Computed values

InAl3As4 (space group #215), Au_In, alloy with an ordered atomic arrangement; r²SCAN with HSE06 band edges; lowest stable charge: -2 e
zinc-blende ZnS (space group #216), W_Zn; r²SCAN with HSE06 band edges (remark: a further charge may be stable); lowest stable charge: 0.00 e
InAl3P4 (space group #215), Pd_In, alloy with an ordered atomic arrangement; r²SCAN with HSE06 band edges; lowest stable charge: -2 e
ferroelectric lithium metatantalate, Cu_i; r²SCAN with HSE06 band edges (remark: a lower state may be missing; a further charge may be stable); lowest stable charge: 0.00 e
1T-hafnium(IV) sulfide (space group #164), K_Hf; HSE06 (remark: a lower state may be missing); lowest stable charge: -3 e
α-GeSe (space group Pnma), Pt on Ge's site; r²SCAN+rVV10 with HSE06 band edges (remark: a charge may not be stable; a further charge may be stable); lowest stable charge: -3 e
rhombohedral moly disulfide, Li_Mo; r²SCAN+rVV10 with HSE06 band edges (remark: a charge may not be stable); lowest stable charge: -3 e
paraguanajuatite (dibismuth triselenide), Pt_i; HSE06 (remark: a lower state may be missing; a further charge may be stable; this method missed its lab check); lowest stable charge: 0.00 e
cubic La2O3 (space group Ia-3), Nb on La's site, on the 24d site with 6 O neighbours at a mean 2.45 Å; HSE06 (remark: a charge may not be stable); lowest stable charge: -2 e
tetragonal PbTiO3 (space group P4mm), Ir on Ti's site; HSE06 (remark: a charge may not be stable; a lower state may be missing; a further charge may be stable); lowest stable charge: -3 e